First-principles data

isolated system of one neutral helium atom and one neutral oxygen atom, lowest-energy electronic solution found, vs. two non-interacting atoms by scalar-relativistic PBE0 (remark: not checked against measurements) => interaction energy ΔE_int at 1.2 Å 2.489 eV, interaction energy ΔE_int at 1.3 Å 2.210 eV, interaction energy ΔE_int at 1.4 Å 1.499 eV, interaction energy ΔE_int at 1.5 Å 1.010 eV, interaction energy ΔE_int at 1.6 Å 0.675 eV, interaction energy ΔE_int at 1.8 Å 0.293 eV
CH2CCH2_ads on iridium (111) by optB88-vdW//rev-vdW-DF2 (remark: the same calculation in rev-vdW-DF2 missed its lab check) => E_ads (negative if bound) -2.51 eV, energy of formation from CH4(g) and H2(g) 2.13 eV